With EAM (force field), we obtain for Ag2 Au2 Pd4 Pt1 in No. 71 a shear modulus (VRH average) of 41.52 GPa, an E_Hill of 114.9 GPa, a maximum phonon frequency at Γ (simulation cell) of 177.3 cm⁻¹, an enthalpy of mixing ΔH_mix from the I4/mmm end members PtPd4Ag4 and PtPd4Au4 of -6.285 meV/atom, a ν (Hill average) of 0.384 and a longitudinal sound velocity vl (polycrystalline) of 3.892 km s⁻¹.